DFT results

| compound | case | functional | lowest optical phonon at the zone centre (negative if imaginary) [cm⁻¹] |
|---|---|---|---|
| germanium monoselenide | two-dimensional (2D) nanosheet, +3% biaxial strain in its plane | GGA-PBE | 72.59 |